Calculated properties

When HfTiSn2C4 [P3m1, trigonal] (-3% biaxial strain in the (11-20) plane) is calculated with PBEsol+DMFT, the largest long-lived d-shell local moment in the paramagnetic state is 0.055 Bohr magnetons and the instantaneous d-shell moment (maximum over sites) is 1.449 Bohr magnetons. When RbAg2RhF6 [R-3, rhombohedral] is calculated with PBEsol+DMFT, the largest long-lived d-shell local moment in the paramagnetic state is 0.035 Bohr magnetons and the instantaneous d-shell moment (maximum over sites) is 0.802 Bohr magnetons. When ZrTi2W [P4/mmm, tetragonal] is calculated with PBEsol+DMFT, the largest long-lived d-shell local moment in the paramagnetic state is 0.173 Bohr magnetons, the instantaneous d-shell moment (maximum over sites) is 1.622 Bohr magnetons and the mass enhancement factor is 1.086. We ran PBEsol+DMFT on Cu2OSe [Cc] and found that its largest long-lived d-shell local moment in the paramagnetic state is 0.013 Bohr magnetons, its instantaneous d-shell moment (maximum over sites) is 0.409 Bohr magnetons and its mass enhancement factor is 1.007. When Ta2V2Si4SbP3 [I4mm] is calculated with PBEsol+DMFT, the largest long-lived d-shell local moment in the paramagnetic state is 0.114 Bohr magnetons, the instantaneous d-shell moment (maximum over sites) is 1.801 Bohr magnetons and the mass enhancement factor is 1.101. When L10 IrMn is calculated with PBEsol+DMFT, the largest long-lived d-shell local moment in the paramagnetic state is 3.051 Bohr magnetons and the instantaneous d-shell moment (maximum over sites) is 3.348 Bohr magnetons. When Pd2PtAg [P4/mmm, tetragonal] is calculated with PBEsol+DMFT, the largest long-lived d-shell local moment in the paramagnetic state is 0.081 Bohr magnetons, the instantaneous d-shell moment (maximum over sites) is 0.697 Bohr magnetons and the mass enhancement factor is 1.081. We ran PBEsol+DMFT on VMo2CrO6 [R3, rhombohedral] (at 6 GPa) and found that its largest long-lived d-shell local moment in the paramagnetic state is 0.375 Bohr magnetons, its instantaneous d-shell moment (maximum over sites) is 1.825 Bohr magnetons and its mass enhancement factor is 1.423. When AuCd-type MoPt is calculated with PBEsol+DMFT, the largest long-lived d-shell local moment in the paramagnetic state is 0.107 Bohr magnetons, the instantaneous d-shell moment (maximum over sites) is 1.751 Bohr magnetons and the mass enhancement factor is 1.084. We ran PBEsol+DMFT on MnRe3Ga4Si4 [I4mm, tetragonal] and found that its largest long-lived d-shell local moment in the paramagnetic state is 0.092 Bohr magnetons, its instantaneous d-shell moment (maximum over sites) is 1.761 Bohr magnetons and its mass enhancement factor is 1.091. When AlRuGa [Cmcm, orthorhombic] is calculated with PBEsol+DMFT, the largest long-lived d-shell local moment in the paramagnetic state is 0.054 Bohr magnetons, the instantaneous d-shell moment (maximum over sites) is 1.418 Bohr magnetons and the mass enhancement factor is 1.118. When La2IrNi2 [Immm, orthorhombic] is calculated with PBEsol+DMFT, the largest long-lived d-shell local moment in the paramagnetic state is 0.105 Bohr magnetons, the instantaneous d-shell moment (maximum over sites) is 1.033 Bohr magnetons and the mass enhancement factor is 1.238. When TiMoSe2Te2 [P-6m2] is calculated with PBEsol+DMFT, the largest long-lived d-shell local moment in the paramagnetic state is 0.144 Bohr magnetons, the instantaneous d-shell moment (maximum over sites) is 1.800 Bohr magnetons and the mass enhancement factor is 1.125. When CoPtCu10 [C2/m] (at 3 GPa) is calculated with PBEsol+DMFT, the largest long-lived d-shell local moment in the paramagnetic state is 1.423 Bohr magnetons, the instantaneous d-shell moment (maximum over sites) is 1.740 Bohr magnetons and the mass enhancement factor is 3.627. We ran PBEsol+DMFT on Ti5VAl2C4 [P-3m1, trigonal] and found that its largest long-lived d-shell local moment in the paramagnetic state is 0.123 Bohr magnetons, its instantaneous d-shell moment (maximum over sites) is 1.740 Bohr magnetons and its mass enhancement factor is 1.109. We ran PBEsol+DMFT on NiSiP [F-43m, cubic] and found that its largest long-lived d-shell local moment in the paramagnetic state is 0.036 Bohr magnetons, its instantaneous d-shell moment (maximum over sites) is 0.989 Bohr magnetons and its mass enhancement factor is 1.071. We ran PBEsol+DMFT on RuZnGa2 [P4/mmm] and found that its largest long-lived d-shell local moment in the paramagnetic state is 0.120 Bohr magnetons, its instantaneous d-shell moment (maximum over sites) is 1.419 Bohr magnetons and its mass enhancement factor is 1.130. When VPt2Ag [P4/mmm, tetragonal] is calculated with PBEsol+DMFT, the largest long-lived d-shell local moment in the paramagnetic state is 0.398 Bohr magnetons, the instantaneous d-shell moment (maximum over sites) is 1.914 Bohr magnetons and the mass enhancement factor is 1.261. When MoAlOCl4 [C2] (on the lattice of MoTlOCl4) is calculated with PBEsol+DMFT, the largest long-lived d-shell local moment in the paramagnetic state is 2.827 Bohr magnetons and the instantaneous d-shell moment (maximum over sites) is 3.058 Bohr magnetons. When Cd2MnI6 [P-31m, trigonal] (on the lattice of Ca2MnI6) is calculated with PBEsol+DMFT, the largest long-lived d-shell local moment in the paramagnetic state is 4.880 Bohr magnetons and the instantaneous d-shell moment (maximum over sites) is 4.892 Bohr magnetons. When titanium monoselenide (TiSe) [Pnma, orthorhombic] is calculated with PBEsol+DMFT, the largest long-lived d-shell local moment in the paramagnetic state is 0.228 Bohr magnetons, the instantaneous d-shell moment (maximum over sites) is 1.635 Bohr magnetons and the mass enhancement factor is 1.347. We ran PBEsol+DMFT on MnCuAl [P4/nmm, tetragonal] and found that its largest long-lived d-shell local moment in the paramagnetic state is 0.532 Bohr magnetons, its instantaneous d-shell moment (maximum over sites) is 2.062 Bohr magnetons and its mass enhancement factor is 1.519. We ran PBEsol+DMFT on ReRh2 [Immm, orthorhombic] and found that its largest long-lived d-shell local moment in the paramagnetic state is 0.074 Bohr magnetons, its instantaneous d-shell moment (maximum over sites) is 1.281 Bohr magnetons and its mass enhancement factor is 1.099. We ran PBEsol+DMFT on NbAu2 [P6/mmm] (at 8 GPa) and found that its largest long-lived d-shell local moment in the paramagnetic state is 0.105 Bohr magnetons, its instantaneous d-shell moment (maximum over sites) is 1.761 Bohr magnetons and its mass enhancement factor is 1.105.